Calculated properties

Within r2SCAN meta-GGA, Pd5AuCd2 (I4/mmm) is found to have a volume per atom of 16.3 Å^3/atom.
Within GGA-PBEsol, Sc₂PdSb₃ (P-4m2) is found to have a volume per atom of 22.0 Å^3/atom.
Within HSE06+D3, C₆H₁₂N₂PdS₄ (P-1) (under 6 GPa) is found to have a volume per atom of 8.9 Å^3/atom.
Within r2SCAN+D3(BJ), C₂H₆Br₅SeTa (Cmc2₁) (under 1 GPa) is found to have a volume per atom of 18.4 Å^3/atom.